| formula | symmetry | system | method | remark | result |
|---|---|---|---|---|---|
| wurtzite aluminum nitride | - | Be on the Al site complexed with a H interstitial defect, charge -1, spin 1/2, about Cs symmetry, nucleus: H with 3 Al at 1.94 to 2.05 Å and 3 N at 2.01 to 2.14 Å, part of the defect and with the most spin | PBEsol on HSE06 geometries | this charge is never the stable one | isotropic ¹H HFCC a_iso 958 MHz; axial component b of the ¹H hyperfine tensor (with A∥ = a + 2b) 1.40 MHz; local spin population from Voronoi analysis 0.475 electrons |
| O vacancy with added N near the amorphous HfO2/amorphous SiO2 interface | - | distance from interface 1 into the amorphous HfO2: 5.5 Å | HSE | one site in one model | net spin moment, q = +2 1 μ_B; nearest-neighbour distance of the N atom (N–O), q = +2 1.302 angstrom; IAO charge of the N atom, charge state +2 -0.35 e; maximum Hirshfeld spin moment on a single atom (O), charge state +2 0.42 μ_B |
| hexagonal La2O3 | P-3m1 | Ge on La's site, charge 0, spin 1/2, about C3v symmetry, nucleus: La with 7 O at 2.36 to 2.76 Å, 3.91 Å from the atom with the most spin, mean of 6 alike | PBEsol on HSE06 geometries | this charge is never the stable one | local spin population from Voronoi analysis 0.007 electrons |
| monoclinic HfO2 (-111) surface after fluorination (18.3 × 10¹⁴ F atoms/cm²) | - | N atom (bonded to 2 C and Hf; one of 3 alike) of intact adsorbed Hf(NEtMe)4, at a coverage of 0.76/nm² | r2SCAN+rVV10 | the surface is metastable, as it has a lower form; a bond of the surface opens | bond distance R(N–C) 1.46 angstrom; bond distance R(N–Hf) 2.01 angstrom; height above the topmost non-hydrogen atom of the adsorbate-free surface 2.7 angstrom |
| bixbyite indium(III) oxide | No. 206 | Mg on the In site complexed with Zn on the In site, ground-state configuration in each charge state | HSE | not checked against measurements | ΔEf (q = 0) at a hydrostatic volume change ΔV/V0 = -1.5% -120 meV; ΔEf (q = 0) at a hydrostatic volume change ΔV/V0 = +1.5% 105 meV; strain-induced change in formation energy of the defect in charge state 0, most favourable orientation, (001) biaxial strain of -2% -343 meV; strain-induced change in formation energy of the defect in charge state 0, most favourable orientation, (001) biaxial strain of +2% 40 meV; ΔE_form (-1% strain, uniaxial stress ∥ [110], q = 0, most stable orientation) -86 meV; ΔE_form (+1% strain, uniaxial stress ∥ [110], q = 0, most stable orientation) 3 meV |
| tetragonal rutile stannic oxide | - | In on the Sn site complexed with In on the Sn site, charge +1, spin 3/2, about C1 symmetry, nucleus: Sn with 6 O at 2.00 to 2.13 Å, 2.13 Å from the atom with the most spin | HSE | a lower, rearranged state exists; a state with opposed spins is lower; the ground state is unsure | local spin population from Voronoi analysis -0.007 electrons; integrated s spin density inside the atomic PAW sphere -0.004 electrons; net p-electron spin within the atom's projector augmented-wave sphere -0.007 electrons; d-projected spin magnetization within the atom's PAW sphere -0.003 electrons; f-electron spin density integrated over the atomic PAW sphere 0.001 electrons |
| beta-silicon nitride | No. 176 | B on the Si site complexed with C on the N site, N sublattice position coordinated by 3 Si atoms, mean separation 1.74 Å, total spin magnetization 1 μB (charge state -1), 0 μB (charge state -2), metastable state of the -1 defect | HSE | the pair isn't bound at some charges | E(-/2-) - E_VBM 3.08 eV; E_CBM - E(-/2-) 2.69 eV |
| amorphous oxide of Ga and Zn in the atomic ratio 1:1 | - | Zn atom (with a share of the trapped electrons; neighbours O at 1.94 and 1.98 Å; nearest metal Zn at 2.58 Å; 2.56 Å from the defect) at an O vacancy holding one H (charge -1; as H on metal; the missing O was bonded to 1 Ga and 3 Zn; nearest metals Ga at 1.8 Å, Zn at 2.6 Å, Zn at 2.6 Å, Zn at 2.7 Å and Ga at 2.8 Å) | r²SCAN | a learned potential made the glass; metals trap two of the electrons; includes a lasting rearrangement of the glass | additional s electron count in the atom's sphere compared with its defect-free value 0.08 |
| intermediate in the aqueous cleavage of the Si-C bond of SiF3-CH2CH2SiH3 (a cluster model of SiC or SiCO) by acid hydrolysis with H3O⁺ | - | 3 further explicit waters, etchant at 1 mol/L, associative path; at this point: adduct | ωB97M-V/SMD//B3LYP-D4 | - | Wiberg bond index of the Si–C bond to the leaving group 0.77; intrinsic atomic orbital partial charge on the central silicon atom 1.95 e; IAO-derived partial atomic charge on the C being displaced -0.73 e; WBI of the newly formed Si–O bond 0.33 |
| alpha-cristobalite SiO2 (101) surface carrying 4.9 × 10¹⁴ single silanols/cm² | - | band of the Si-O stretch of OH bonded to Hf and Si (one mode per cell) at the reacting site after the step O-HfCl3* + MeNH2 → O-HfCl2(NHMe)* + HCl (earlier: HfCl4 binds at O-H and loses Cl as HCl), lateral cell size 1.6 nm² | GGA-PBEsol | another conformer than in r2SCAN+rVV10; the product may have lower forms | mean length of the bonds involved in the stretch 1.680 angstrom |
| amorphous In-Ga oxide (In:Ga = 1:5) | - | Ga atom (bonded to 5 O at 1.87 to 2.18 Å), defect-free, quenched sample 4 | HSE06 on r2SCAN geometries | such values missed their lab check; a learned potential made the glass | ⁷¹Ga C_Q -19.0 MHz |
| MoOCl4* + Al* → MoOCl3* + AlCl* on Mo(110) predosed to 14.3 Al per nm² | - | simulation cell of 1.12 nm² in the surface plane | optB88-vdW//rev-vdW-DF2 | the same calculation in rev-vdW-DF2 missed its lab check on clean surfaces' barriers; it may split as it lands; only an estimate, as no saddle converged | E_act vs. separately adsorbed reactants 0.69 eV |
| Ga7AlAs8 | No. 216 | Cl interstitial defect, atomically ordered alloy, growth limit most favourable to defect formation, chlorine chemical potential of -1.96 eV measured from the element | r2SCAN with HSE06 band edges | a lower state may be missing; not checked against measurements | E_f(q = +1, EF = E_VBM) 2.94 eV; E_f(q = -1, EF = E_VBM) 4.75 eV; defect formation enthalpy with the Fermi energy at midgap 3.68 eV |
| Ga2O3 (amorphous) | - | O atom (bonded to 3 Ga at 1.85 to 2.05 Å), quenched, defect-free, sample ID 8 | r²SCAN | such values missed their lab check; a learned potential made the glass | C_Q (e²qQ/h) of ¹⁷O 6.12 MHz; quadrupolar asymmetry parameter ηQ 0.69 |
| inverse spinel zinc orthostannate | No. 91 | Mo interstitial defect | r2SCAN with HSE06 band edges | a lower state may be missing; a further charge may be stable | highest stable charge q 6 e; lowest stable charge state q 2 e |
| adsorbate-free monoclinic ZrO2(001) surface | - | ordered monolayer of the amine C4H11N (R-NH2 → RNH2*, R = butyl), 2.48 × 10¹⁴ molecules/cm², 2 per cell | rev-vdW-DF2 | includes a rearrangement of the surface | number of gauche dihedrals in the tail chains 0 per cell; number of adsorbate–surface bonds averaged over the molecules 1 per molecule; average N–Zr bond length (molecule–surface) 2.37 angstrom |